orthorhombic SnSrO3 [#62], Sr(Sn) by r2SCAN with HSE06 band edges (remark: further charges may be stable) → unpaired electrons (charge 0) 0.00, unpaired electrons (charge -1) 1, unpaired electrons (charge -2) 0.00